Simulation summary

Task: estimate the DFT-PBEsol result for rhombohedral CdHg4Se5 (R3m, #160).
Answer: volumetric mass density 7.535 g/cm³, average nearest-neighbor distance 2.655 Å, lattice parameter a 4.340 Å, unit cell dimension c 53.09 Å and average distance from the Se site to its 4 nearest neighbors 2.656 Å

Q: What does DFT-PBEsol give for Ga3AlN4 (P-43m) (+1% biaxial strain in the (001) plane)?
A: The volumetric mass density is 5.398 g/cm³, the average nearest-neighbor distance is 1.921 Å, the min. Ga–1NN distance is 1.953 Å, the longest center-to-vertex distance in the Ga coordination polyhedron is 1.953 Å and the strain perpendicular to the (001) plane is -1.106 %.

Q: What does DFT-PBEsol give for Ti3ZrO8 (Pmm2)?
A: The volumetric mass density is 4.652 g/cm³, the average nearest-neighbor distance is 1.882 Å, the lattice parameter a is 3.698 Å, the unit-cell parameter b is 6.305 Å, the unit cell dimension c is 5.554 Å and the average distance from the Ti site to its 4 nearest neighbors is 1.894 Å.

Task: estimate the DFT-PBEsol result for trigonal LaAgOSe (P3m1, #156).
Answer: volumetric mass density 6.210 g/cm³, average nearest-neighbor distance 2.430 Å, lattice parameter a 4.173 Å, unit cell dimension c 6.059 Å and average distance from the Se site to its 3 nearest neighbors 2.513 Å

Task: estimate the DFT-PBEsol result for monoclinic PtCuAl2 (P2/m, #10).
Answer: volumetric mass density 9.314 g/cm³, average nearest-neighbor distance 2.600 Å, lattice parameter a 4.409 Å, unit-cell parameter b 2.827 Å, unit cell dimension c 4.802 Å and β angle of the conventional unit cell 111.4 °

Task: estimate the DFT-PBE result for rhombohedral Mg2TiGeSe6 (R3, #146).
Answer: volumetric mass density 4.621 g/cm³, average nearest-neighbor distance 2.573 Å, lattice parameter a 6.630 Å, unit cell dimension c 18.21 Å and average distance from the Se site to its 4 nearest neighbors 2.667 Å

Task: estimate the DFT-PBE result for monoclinic Sr2Bi2O5 (P2_1/c, #14).
Answer: volumetric mass density 6.915 g/cm³, average nearest-neighbor distance 2.202 Å, lattice parameter a 7.343 Å, unit-cell parameter b 7.056 Å, unit cell dimension c 6.408 Å and β angle of the conventional unit cell 103.2 °
As measured, Sr2Bi2O5 (phase not stated) has a density of 6.628 g/cm³ (from XRD lattice parameters).

Q: What does DFT-PBE give for Ga5P3As2 (R3m)?
A: The volumetric mass density is 4.472 g/cm³, the average nearest-neighbor distance is 2.403 Å, the lattice parameter a is 3.960 Å, the unit cell dimension c is 48.51 Å and the average distance from the Ga site to its 4 nearest neighbors is 2.426 Å.

Task: estimate the DFT-r2SCAN result for cubic LiCa2ReO6 (Fm-3m, #225).
Answer: volumetric mass density 5.459 g/cm³, average nearest-neighbor distance 2.041 Å, lattice parameter a 7.659 Å and average distance from the Ca site to its 12 nearest neighbors 2.709 Å

Task: estimate the DFT-PBE result for Ni2GeNb (Pmmn).
Answer: volumetric mass density 8.630 g/cm³, average nearest-neighbor distance 2.504 Å, lattice parameter a 3.994 Å, unit-cell parameter b 5.148 Å, unit cell dimension c 5.296 Å and average distance from the Nb site to its 6 nearest neighbors 2.680 Å

Q: What does DFT-PBEsol give for hexagonal Pb3FeN3 (P6_3/m, #176)?
A: The volumetric mass density is 9.306 g/cm³, the average nearest-neighbor distance is 2.071 Å, the lattice parameter a is 7.579 Å, the unit cell dimension c is 5.161 Å and the average distance from the Pb site to its 6 nearest neighbors is 2.734 Å.

Q: What does DFT-PBE give for trigonal BiScO3 (P3m1, #156)?
A: The volumetric mass density is 7.271 g/cm³, the average nearest-neighbor distance is 2.224 Å, the lattice parameter a is 3.588 Å, the unit cell dimension c is 6.186 Å and the average distance from the Bi site to its 7 nearest neighbors is 2.483 Å.

Q: What does DFT-PBE give for trigonal CoPt2Si6 (P-3m1, #164)?
A: The volumetric mass density is 7.539 g/cm³, the average nearest-neighbor distance is 2.382 Å, the lattice parameter a is 3.959 Å, the unit cell dimension c is 10.02 Å and the average distance from the Pt site to its 8 nearest neighbors is 2.501 Å.

Q: What does DFT (LDA) give for Ta2O5 (Cmmm)?
A: The volumetric mass density is 7.705 g/cm³, the average nearest-neighbor distance is 1.927 Å, the lattice parameter a is 3.822 Å, the unit-cell parameter b is 12.95 Å, the unit cell dimension c is 3.849 Å and the shortest Ta–X distance (X any atom) is 1.895 Å.
Experimentally, Ta2O5 (phase not stated) has a density of 8.2 g/cm³ (given as specific gravity).

Task: estimate the DFT-PBEsol result for orthorhombic Au2Pd2SnSb (Pmm2, #25).
Answer: volumetric mass density 11.20 g/cm³, average nearest-neighbor distance 2.668 Å, lattice parameter a 4.437 Å, unit-cell parameter b 4.850 Å, unit cell dimension c 11.67 Å and average distance from the Pd site to its 4 nearest neighbors 2.702 Å

Task: estimate the DFT-PBEsol result for 6H-SiC (P63mc configuration 2 prior to optimization).
Answer: volumetric mass density 3.223 g/cm³, average nearest-neighbor distance 1.885 Å, lattice parameter a 3.078 Å, unit cell dimension c 15.10 Å and shortest Si–X distance (X any atom) 1.884 Å
In experiments on it, the density is 3.21 g/cm³ (6H) and a = 3.08, c = 15.12 Å (6H, 298 K).